First-principles data

1. C4H2Cl2N4O3 (space group P21/c): r2SCAN+rVV10 hole mass (at 7° from c) 10 m_e, hole mass (along b) 13 m_e, hole mass (at 7° from the normal to the bc plane) 40 m_e
2. GaZnAsS (space group R3m, rhombohedral): r²SCAN hole mass (in the ab plane) 0.29 m_e, hole mass (along c) 2.0 m_e
3. tin dichloride difluoride (SnCl2F2) (space group P-1, triclinic): r2SCAN+rVV10 hole mass (at 5° from [110]) 0.84 m_e, hole mass (at 2° from [1−10]) 28 m_e
4. TlRuS2O8 (space group C2/m, monoclinic): r²SCAN hole mass (along a) 4.9 m_e, hole mass (along b) 7.0 m_e